Computed values

Within DFT-r2SCAN, CoAl [Pm-3m] (stretched along [221], otherwise unconstrained) (remark: not checked against measurements; run without spin, though a magnetic state lies lower at the highest stress; in r2SCAN an instability sets in before the peak) is found to have an engineering tensile strain at the peak stress of 25 %.

CoSi [P2<sub>1</sub>3] (B20 structure, relaxed tension in the [100] direction) was studied in DFT-PBEsol (remark: not checked against measurements), where its engineering tensile strain at the peak stress equals 25 %.

NbC [Fm-3m] (stretched along [100], otherwise unconstrained) was studied in DFT-PBEsol (remark: not checked against measurements; in r2SCAN an instability sets in before the peak), where its engineering tensile strain at the peak stress equals 15 %.

Within DFT-PBEsol, CdS [P6<sub>3</sub>mc] (B4 structure, tensile axis ∥ [0001], uniaxial stress state) (remark: not checked against measurements) is found to have an engineering tensile strain at the peak stress of 17.5 %.